Computed values

[Sn(C$_2$H$_4$NO$_2$)$_2$] in water, pyramidal, with the ion at the apex, singlet, ligand bound by 2 amine N and 2 carboxyl O; ligand, in any protonation state: glycinate / B3LYP-D4/C-PCM with 12 explicit outer waters / average Sn–O(carboxyl) bond length 2.229 Å / mean coordination bond length ⟨Sn–N(amine)⟩ 2.437 Å / number of hydrogen bonds accepted from the solute by outer-shell water molecules 3 / number of H-bonds accepted from outer-shell waters 3